Within HSE, BaZrSe3 (space group Pnma) is found to have a theoretical band gap of 0.96 eV.

trigonal BaMgO2 (space group P3121) was studied in HSE, where its theoretical band gap equals 4.71 eV.

orthorhombic HfZrNi2 (space group Amm2) was studied in r²SCAN, where its theoretical band gap equals 0.00 eV.

Within r2SCAN+U, cubic NiPaF6 (space group Fm-3m) is found to have a theoretical band gap of 1.49 eV.